Simulation summary

PBEsol run on YRuSi in Pnma, crystal structure from r2SCAN, cell edges b, a, c in order of increasing length finished: ρλ along the a axis at constant λ = 29.3 ×10⁻¹⁶ Ω m², product of bulk resistivity and electron mean free path for current along b, with constant mean free path = 11.9 ×10⁻¹⁶ Ω m², ρλ along the c axis at constant λ = 16.6 ×10⁻¹⁶ Ω m², ρ×λ figure of merit (constant mean free path, from the isotropic average of the conductivity tensor) = 16.8 ×10⁻¹⁶ Ω m²
r2SCAN run on Ta₃AlC₂ MAX phase (remark: not checked against measurements) finished: ρλ along the a axis at constant λ = 72.3 ×10⁻¹⁶ Ω m², ρλ along the c axis at constant λ = 94.6 ×10⁻¹⁶ Ω m², direction-averaged ρ₀λ product (constant mean free path approximation) = 78.5 ×10⁻¹⁶ Ω m²
r²SCAN with spin–orbit coupling run on Hf₂PdH₂ in I4/mmm, geometry optimized at the r²SCAN level finished: ρλ along the a axis at constant λ = 8.92 ×10⁻¹⁶ Ω m², ρλ along the c axis at constant λ = 8.72 ×10⁻¹⁶ Ω m², ρ×λ figure of merit (constant mean free path, from the isotropic average of the conductivity tensor) = 8.85 ×10⁻¹⁶ Ω m²
r2SCAN run on HfV2H4 in I41/a, r2SCAN structure finished: ρλ along the a axis at constant λ = 12.8 ×10⁻¹⁶ Ω m², ρλ along the c axis at constant λ = 17.8 ×10⁻¹⁶ Ω m², ρ×λ figure of merit (constant mean free path, from the isotropic average of the conductivity tensor) = 14.1 ×10⁻¹⁶ Ω m²
r²SCAN with spin–orbit coupling run on Y₃Ni₄B₄C₃ in I4/mmm, geometry optimized at the r²SCAN level finished: ρλ along the a axis at constant λ = 17.6 ×10⁻¹⁶ Ω m², ρλ along the c axis at constant λ = 31.2 ×10⁻¹⁶ Ω m², ρ×λ figure of merit (constant mean free path, from the isotropic average of the conductivity tensor) = 20.6 ×10⁻¹⁶ Ω m²
r²SCAN with spin–orbit coupling run on Heusler Pd₂HfAl (remark: not checked against measurements; the lattice has imaginary phonons at 295 K in one or more functionals) finished: resistivity–mean free path product, constant-λ approximation = 11.6 ×10⁻¹⁶ Ω m²
r²SCAN with spin–orbit coupling run on Chevrel-phase TlMo₆Se₈, geometry optimized at the r²SCAN level finished: ρλ along the a axis at constant λ = 53.5 ×10⁻¹⁶ Ω m², ρλ along the c axis at constant λ = 45.3 ×10⁻¹⁶ Ω m², ρ×λ figure of merit (constant mean free path, from the isotropic average of the conductivity tensor) = 50.4 ×10⁻¹⁶ Ω m²
HSE06 run on SrRh₆As₄ in P6̄m2, geometry optimized at the r²SCAN level finished: ρλ along the a axis at constant λ = 19.3 ×10⁻¹⁶ Ω m², ρλ along the c axis at constant λ = 18.3 ×10⁻¹⁶ Ω m², ρ×λ figure of merit (constant mean free path, from the isotropic average of the conductivity tensor) = 19.0 ×10⁻¹⁶ Ω m²
PBEsol run on BaCu₄As₂ in R3̄m, geometry optimized at the r²SCAN level finished: ρλ along the a axis at constant λ = 22.3 ×10⁻¹⁶ Ω m², ρλ along the c axis at constant λ = 33.6 ×10⁻¹⁶ Ω m², ρ×λ figure of merit (constant mean free path, from the isotropic average of the conductivity tensor) = 25.1 ×10⁻¹⁶ Ω m²
r2SCAN run on LaB₂C₂ in P4/mbm, geometry optimized at the r²SCAN level finished: ρλ along the a axis at constant λ = 14.5 ×10⁻¹⁶ Ω m², ρλ along the c axis at constant λ = 27.4 ×10⁻¹⁶ Ω m², ρ×λ figure of merit (constant mean free path, from the isotropic average of the conductivity tensor) = 17.2 ×10⁻¹⁶ Ω m²
r2SCAN run on θ-dinickel silicide in P6₃/mmc, geometry optimized at the r²SCAN level (remark: the lattice has imaginary phonons at 295 K in one or more functionals) finished: ρλ along the a axis at constant λ = 7.53 ×10⁻¹⁶ Ω m², ρλ along the c axis at constant λ = 9.57 ×10⁻¹⁶ Ω m², ρ×λ figure of merit (constant mean free path, from the isotropic average of the conductivity tensor) = 8.11 ×10⁻¹⁶ Ω m²
HSE06 run on Ti2CdC in P63/mmc, r2SCAN structure finished: ρλ along the a axis at constant λ = 10.5 ×10⁻¹⁶ Ω m², ρλ along the c axis at constant λ = 62.4 ×10⁻¹⁶ Ω m², ρ×λ figure of merit (constant mean free path, from the isotropic average of the conductivity tensor) = 14.5 ×10⁻¹⁶ Ω m²